First-principles data

interstitial hydrogen in an amorphous HfO2 stack between TiN(111) electrodes, enriched by 5.2 O per nm², 0.9 Å from the outermost atomic plane of the electrode at interface 1, 8.6×10¹³ cm⁻² / LAK (remark: one site in one model) / electrons donated by the defect to the electrode (Bader) -0.31 / Bader partial charge of H -0.70 e
H interstitial in a metal–insulator–metal stack of amorphous HfO2 with W(110) electrodes, 1.6 Å from the outermost atomic plane of the electrode at interface 1, 8.8×10¹³ cm⁻² / DFT-PBEsol (remark: one site in one model) / electrons donated by the defect to the electrode (Bader) -0.33 / Bader partial charge of H -0.41 e
aluminum substituted for hafnium in a stack of orthorhombic Hf0.5Zr0.5O2 sandwiched between TiN(111) electrodes with 5.6 extra oxygen atoms per square nanometer, interface 1, orthorhombic Hf0.5Zr0.5O2 side, 7.8 Å from the electrode's outermost atomic plane, site with 7 bonds to O, sheet density 6.3×10¹³ cm⁻² / LAK (remark: one site in one model) / electrons donated by the defect to the electrode (Bader) -0.37 / Bader partial charge of Al 2.60 e
interstitial O in a stack of amorphous HfO2 between TaN(001) electrodes with 4.8 more O per nm², 1.9 Å from the electrode's outer plane at interface 2, 8.0×10¹³ per cm² / DFT-HSE06 (remark: one site in one model) / electrons donated by the defect to the electrode (Bader) -1.14 / Bader partial charge of O -1.30 e
Mg_Al in the Mo(110)/a-Al2O3/Mo(110) stack, 2.9 Å from the electrode's outermost atomic layer at interface 1, bonded to 4 O, 8.9×10¹³ cm⁻² / DFT-r2SCAN (remark: one site in one model; includes another atom's leaving its site) / electrons donated by the defect to the electrode (Bader) -0.49 / minimum bond length at the Mg atom (Mg–O bond) 1.96 Å / Bader partial charge of Mg 1.76 e
Si_Al substitution in the W(110)/amorphous Al2O3/W(110) sandwich containing 6.2 extra O per nm², interface #1, 3.1 Å from the electrode's outermost atomic layer, in amorphous Al2O3, CN = 4 (O), 8.8×10¹³/cm² / DFT-HSE06 (remark: one site in one model; unstable Bader basins) / electrons donated by the defect to the electrode (Bader) 0.47 / Bader partial charge of Si 3.31 e
N_O in the Pt(111)/a-SiO2/Pt(111) stack, N = 9.9×10¹³ cm⁻², 1.3 Å from the electrode's outermost plane at interface 1, site with 2 Pt and 1 Si bonds / DFT-r2SCAN (remark: one site in one model) / electrons donated by the defect to the electrode (Bader) 0.00 / minimum bond length at the N atom (N–Si bond) 1.78 Å / Bader partial charge of N -1.27 e
N on O's site in a stack of amorphous ZrO2 between TiN(001) electrodes with 5.2 more O per nm², 2.0 Å from the electrode's outer plane at interface 1, at a site bonded to 1 Ti + 2 Zr, 8.6×10¹³ per cm² / LAK (remark: one site in one model) / electrons donated by the defect to the electrode (Bader) -0.23 / Bader partial charge of N -1.49 e
interstitial O in a stack of amorphous Ta2O5 between TiN(001) electrodes, 1.9 Å from the electrode's outer plane at interface 1, 8.6×10¹³ per cm² / DFT-r2SCAN (remark: one site in one model; the defect moves or rebonds away from this site) / electrons donated by the defect to the electrode (Bader) -0.69 / minimum bond length at the O atom (O–Ta bond) 1.97 Å / Bader partial charge of O -1.24 e
H_O in the Mo(110)–m-HfO2(010)–Mo(110) capacitor stack, N = 9.4×10¹³ cm⁻², 1.8 Å from the electrode's outermost plane at interface 1, site with 2 Hf and 2 Mo bonds / DFT-r2SCAN (remark: one site in one model; the defect moves or rebonds away from this site) / electrons donated by the defect to the electrode (Bader) 0.50 / minimum bond length at the H atom (H–Mo bond) 1.79 Å / Bader partial charge of H -0.62 e
Cl_O in the Ru(0001)/a-HfO2/Ru(0001) stack, N = 10.5×10¹³ cm⁻², 1.9 Å from the electrode's outermost plane at interface 1, site with 3 Hf and 1 Ru bonds / LAK (remark: one site in one model; includes another atom's leaving its site) / electrons donated by the defect to the electrode (Bader) 0.43 / Bader partial charge of Cl -0.67 e
TaN(001)/a-Al2O3/TaN(001) stack with an interstitial O, 1.9 Å from the outermost atomic plane of the electrode at interface 1, 8.0×10¹³ cm⁻² / DFT-HSE06 (remark: one site in one model) / electrons donated by the defect to the electrode (Bader) -1.21 / Bader partial charge of O -1.57 e
N on O's site in a stack of monoclinic HfO2(001) between TaC(001) electrodes, 2.1 Å from the electrode's outer plane at interface 1, at a site bonded to 2 Hf + 1 Ta, 7.5×10¹³ per cm² / DFT-HSE06 (remark: one site in one model) / electrons donated by the defect to the electrode (Bader) -0.27 / Bader partial charge of N -1.64 e
O interstitial in a metal–insulator–metal stack of amorphous HfO2 with Pt(111) electrodes, 1.9 Å from the outermost atomic plane of the electrode at interface 2, 9.9×10¹³ cm⁻² / DFT-r2SCAN (remark: one site in one model) / electrons donated by the defect to the electrode (Bader) -0.83 / minimum bond length at the O atom (O–Hf bond) 2.03 Å / Bader partial charge of O -1.14 e
W on Hf's site in a stack of orthorhombic Hf0.5Zr0.5O2 between W(001) electrodes, 1.7 Å from the electrode's outermost atomic layer at interface 1, bonded to 6 O, 7.5×10¹³ cm⁻² / DFT-PBEsol (remark: one site in one model; the defect moves or rebonds away from this site; includes another atom's leaving its site) / electrons donated by the defect to the electrode (Bader) -1.30 / Bader partial charge of W 0.21 e
oxygen vacancy in Pt(111)/amorphous Al2O3/Pt(111) capacitor stack, N = 9.9×10¹³ cm⁻², 2.2 Å from the electrode's outermost plane at interface 2, site with 2 Al and 1 Pt bonds / DFT-r2SCAN (remark: one site in one model) / electrons donated by the defect to the electrode (Bader) 1.13 / shortest Al-Pt distance across the vacancy 2.55 Å
oxygen vacancy in an O-rich Mo(110)/a-SiO2/Mo(110) stack (1.8 additional O per nm²), N = 8.9×10¹³ cm⁻², 1.7 Å from the electrode's outermost plane at interface 1, site with 2 Mo and 1 Si bonds / DFT-r2SCAN (remark: one site in one model; only metastable here) / electrons donated by the defect to the electrode (Bader) 0.36 / shortest Mo-Mo distance across the vacancy 2.64 Å
O vacancy in a Ti3AlC(001)/amorphous HfO2/Ti3AlC(001) stack, N = 7.2×10¹³ cm⁻², 1.8 Å from the electrode's outermost plane at interface 1, site with 1 Al and 2 Hf bonds / DFT-PBEsol (remark: one site in one model) / electrons donated by the defect to the electrode (Bader) 0.95
substitutional Cl at the O site in an amorphous SiO2 stack between W(110) electrodes with 1.8 extra O/nm², N = 8.8×10¹³ cm⁻², 2.2 Å from the electrode's outermost plane at interface 1, site with 1 Si and 2 W bonds / LAK (remark: one site in one model; the defect moves or rebonds away from this site) / electrons donated by the defect to the electrode (Bader) -0.25 / Bader partial charge of Cl -0.65 e